Calculated properties

monoclinic Cu2CdSnTe3S (space group Cm)
functional: r2SCAN+rVV10
Pugh's ratio B/G: 2.66
longitudinal wave velocity: 3.79 km/s
shear-wave speed c_s: 1.90 km/s
Debye sound velocity v_D: 2.13 km/s
Debye temperature: 210 K
minimum lattice thermal conductivity: 0.47 W/(m·K)

monoclinic Cu2HfTe2Se (space group C2/m)
functional: r²SCAN
occupation n_5p per Te atom: 4.5
occupied Te 5p band center relative to the valence band maximum: -3.06 eV
occupation n_4p per Se atom: 4.7
occupied Se 4p band center relative to the valence band maximum: -4.18 eV

tetragonal Ca5Ag4Zn (space group P4/mmm)
functional: r²SCAN
shear modulus μ: 15.2 GPa
modulus of elasticity in tension: 40.3 GPa
Poisson's ratio ν: 0.33
mass per unit volume: 4.65 g/cm³
bulk modulus under hydrostatic loading: 39.6 GPa
elastic anisotropy index Aᵁ: 0.33

Sc6RuTe2 (space group P-62m)
functional: r²SCAN
plasma energy: 1.76 eV
r.m.s. Fermi speed: 1.74 ×10⁵ m/s
λ × ρ_0: 30.5 ×10⁻¹⁶ Ω m²
lowest plasma frequency ω_p: 1.67 eV
highest plasma frequency ω_p in any direction: 1.93 eV
best-axis ρλ: 24.8 ×10⁻¹⁶ Ω m²

tetragonal Hf2Ni2GaSb (space group I-42d)
functional: GW (G0W0 from r2SCAN)
Z_VBM: 0.77
quasiparticle weight at the conduction band minimum: 0.73

Ca2MnAlO6 (space group P21/c)
functional: r2SCAN+U
remark: metallic, and in good metals electrons carry most of the heat
Pugh's ratio B/G: 1.87
longitudinal wave velocity: 8.78 km/s
shear-wave speed c_s: 4.90 km/s
Debye sound velocity v_D: 5.46 km/s
Debye temperature: 747 K
minimum lattice thermal conductivity: 2.2 W/(m·K)

SrLaN4 (space group C2)
functional: r²SCAN
calculated band gap: 0.00 eV

trigonal KAgIrF6 (space group P312), Mössbauer signal from 193Ir nuclei
functional: r²SCAN
Ir Mössbauer isomer shift with respect to iridium metal: -1.69 mm/s